DFT results

skutterudite CoAs3 (Im-3) / r²SCAN0 / theoretical smallest direct band-gap energy E_g,dir: 1.44 eV; vs observed: band gap = 0.25 eV (skutterudite, approximate)
indium arsenide, r2SCAN+rVV10 optimized structure / LC-ωPBE / theoretical smallest direct band-gap energy E_g,dir: 4.49 eV; vs observed: band gap = 0.35 eV (298 K)